First-principles data

rev-vdW-DF2 predicts that the band of the Zn-O stretch of O bonded to Mo and Zn (2 modes per cell) at the reacting site after the step O-H* + MoO2Cl2 → O-MoO2Cl* + HCl on hydroxyl-covered wurtzite-type ZnO(0001) with 5.6 bridged OH groups per nm² (computational cell 1.1 nm² in area) (remark: not checked against measurements; the slab has an unscreened polarization field; the product may have lower forms) has an IR intensity per cell from the dynamic dipole normal to the surface of 14 km/mol. r²SCAN gives Ta on Zr's site next to a vacancy of O in monoclinic ZrO2 (P21/c) (charge -1, on the O site with 4 Zr at 2.15 to 2.27 Å, atom: Ta with 6 O at 2.01 to 2.22 Å, part of the defect) (remark: the vacancy's electrons may be shared out unevenly) a ground-state Bader charge of Ta of 1.72 e. r2SCAN+rVV10 predicts that one HF molecule in a-GeSe2 (diffusion bottleneck in a single cell, its center 2.61 Å from the closest atom of the guest-free glass, closest contact d(H–Se) = 2.14 Å) (remark: a learned potential made the glass) has a length of the diffusive jump over the energy barrier of 3.6 Å, a maximum net host-atom displacement Δr_max for the jump of 0.8 Å, a single-hop migration barrier from the shallower site (coarser settings) of 0.13 eV and a hopping barrier for that one jump from its deeper minimum, using coarser settings of 0.37 eV. LDA predicts that Pca2₁ HfO2 with 6.25% Sn on the cation sites (uniform cation-plane-crossing switching path through Pbcm (oxygen crosses), (001) film, ε_biax = -2%, one quasirandom Hf30Sn2O64 cell) (remark: not checked against measurements) has a barrier height for polarization switching of 141.1 meV per formula unit, an energy difference between the reversed and initial states at fixed dopant positions of 0.2 meV per formula unit and a c-axis spontaneous polarization, half the polarization change on switching of 68.1 μC cm⁻². r2SCAN ΔSCF on r2SCAN+rVV10 geometries predicts that an N atom (in C8H24N4Ta; bonded to 2 C and Ta, and to Al of the surface; one of 2 alike) of reacted Ta(NMe2)5 (split into C8H24N4Ta (on Al and N) and C2H6N (on Al)) on bare AlN(10-10) (coverage 0.59 per nm²) (remark: its lab check passed, but had no case like this; other products may be lower) has a N 1s binding energy (referenced to the vacuum level of the adsorbate-free surface, calibrated to one measured line) of 404.18 eV, a nitrogen 1s core-electron binding energy shift (ΔCEBE) from the same level in the substrate of 3.07 eV, an initial-state part of BE(N 1s) − BE(substrate N 1s) of 2.67 eV and a ΔBE_final(N 1s) vs. substrate peak of 0.40 eV. ωB97M-V/SMD//B3LYP-D4 gives OH⁻-induced Ge–Ge cleavage of GeH2(GeH3)-GeH3 in water (cluster model for Ge) (etchant 1 mol dm⁻³, 1 additional explicit solvent water, direct route with no adduct) (remark: this method missed its lab check; with so few waters the barrier may be far off; ωB97M-V's barriers for Ge and SiGe are far above those from measured etch rates) a gas-phase electronic energy component of the Gibbs free energy of activation at 25 °C of -66.9 kJ/mol, an implicit solvation contribution to the free energy barrier at 25 °C of 124.8 kJ/mol, a zero-point energy contribution to the Gibbs free energy of activation at 25 °C of -6.3 kJ/mol, a thermal enthalpy term in the activation free energy at 25 °C of 1.1 kJ/mol and a −TΔS‡ at 25 °C of 38.6 kJ/mol. RPBE//rev-vdW-DF2 predicts that CH3OH(ads) → CH3O(ads) + H(ads) on Mo(110) at a CO precoverage of 12.5 nm⁻² (slab area 1.12 × 10⁻¹⁴ cm² per cell) (remark: not checked against measurements) has an energy of reaction with all species adsorbed separately of -0.45 eV. r2SCAN with half a core hole predicts that an O atom (neighbours Zn at 1.83 Å (which has 4 O), Zn at 1.87 Å (4 O), In at 2.08 Å (5 O)) in amorphous mixed oxide of indium, gallium and zinc in the atomic proportions 2:1:3 (defect-free quenched configuration #7, spectral broadening 1 eV, measured ZnO peak used as the energy calibration standard) (remark: not checked against measurements; a learned potential made the glass) has a peak absorption cross section at the oxygen K edge (1st peak out of 4) of 0.82 Mb, an O K-edge absorption cross section at the 2nd of 4 peaks of 1.05 Mb, a σ_abs at the 3rd of 4 O K-edge peaks of 0.78 Mb and an O K-edge absorption cross section at the 4th of 4 peaks of 0.56 Mb.